{"compound": "orthorhombic PtNi₂CuAl₄", "space_group": "Pmmm", "system": "neutral antisite Cu on the Al sublattice, 32-atom cell", "method": "r2SCAN", "average outward displacement of the defect's nearest neighbors [Å]": -0.001, "largest displacement of a host atom [Å]": 0.085}
{"compound": "monoclinic PVS₄", "space_group": "C2/m", "system": "2D sheet, 1 layer", "method": "HSE12s", "net magnetic moment μ [Bohr magnetons per atom]": 0.33}
{"compound": "trigonal VMo₂CrN₄", "space_group": "P3m1", "system": "Ta-for-vanadium substitution, 1 in 4", "method": "LDA", "remark": "doubtful: it includes the strain energy of another functional's geometry", "substitution energy [eV]": 0.28}
{"compound": "rutile SnO₂", "space_group": "P4₂/mnm", "system": "Na-for-Sn substitution, 12.5% Na", "method": "HSE06", "remark": "doubtful", "calculated largest energy gap near the Fermi level [eV]": 0.818, "expt.": "undoped SnO2 (P42/mnm): band gap = 3.6 eV (bulk)"}
{"compound": "L12 Fe₃Pt", "space_group": "Pm3̄m", "system": "Na-for-Fe substitution, 1 in 24", "method": "r2SCAN", "remark": "doubtful: the cells may differ in a second way, such as a distortion that only some of them made, so their differences needn't come from the stated change", "DOS within ~0.4 eV of E_F [states/eV per atom]": 0.735, "spin polarization near E_F [%]": -71.54, "total spin moment per cell [μB]": 71.33, "largest atomic spin magnetic moment [μB]": 3.239}
{"compound": "AgAuSn", "space_group": "F-43m", "system": "(110) surface, 11.3 Å film", "method": "PBEsol", "remark": "doubtful", "DOS within ~0.2 eV of E_F [states/eV per atom]": 0.457}
{"compound": "orthorhombic ordered Sr₀.₇₅Ca₀.₂₅S", "space_group": "Cmmm", "method": "r2SCAN", "enthalpy of formation [eV atom⁻¹]": -2.45}
{"compound": "orthorhombic Mn₂Zn₅Ga", "space_group": "Pbam", "system": "Hg-for-Ga substitution, 1 in 4", "method": "HISS", "DOS within ~0.4 eV of E_F [states/eV per atom]": 0.289, "spin polarization near E_F [%]": -33.72, "total spin moment per cell [μB]": 28.44, "largest atomic spin magnetic moment [μB]": 4.061}
{"compound": "1T-HfTe₂", "space_group": "P3̄m1", "system": "Pt-for-Hf substitution, 1 in 9", "method": "rVV10", "substitution energy [eV]": 2.06}
{"compound": "cubic Rb₂ReCl₆(111) slab", "space_group": "Fm3̄m", "system": "11.5 Å film", "method": "r²SCAN+D3(BJ)", "remark": "not the ground state; doubtful: it includes the strain energy of another functional's geometry", "specific surface energy [J/m²]": 0.16}
{"compound": "Pt5Cu", "space_group": "Cmmm", "system": "(010) surface, 11.6 Å film", "method": "PBEsol", "calculated bandgap [eV]": 0.00}
{"compound": "tetragonal Y₄InSe₃(100) slab", "space_group": "I4/mmm", "system": "11.6 Å film", "method": "PBEsol", "work function φ [eV]": 3.38}
{"compound": "orthorhombic ZrRu", "space_group": "Cmcm", "method": "PET-OMAD-S (machine-learned potential)", "enthalpy of formation [eV atom⁻¹]": -0.51, "expt.": "ZrRu (Pm-3m): formation enthalpy = -0.79 eV/atom (calorimetry)"}
{"compound": "Ti2NbIn", "space_group": "Fm-3m", "system": "(110) surface, 4.6 Å film", "method": "PBEsol+DMFT", "largest paramagnetic-state d-shell local moment at long times [μB]": 0.270, "highest instantaneous on-site magnetic moment of the d electrons [μB]": 1.824, "ratio of the quasiparticle effective mass to the band mass": 1.227}
{"compound": "tetragonal HfZrMoRh", "space_group": "P4mm", "system": "Pd-for-Rh substitution, 1 in 8", "method": "r2SCAN", "substitution energy [eV]": 0.28}
{"compound": "Zr2Co2Al", "space_group": "Immm", "method": "r²SCAN+rVV10", "enthalpy of formation [eV atom⁻¹]": -0.39}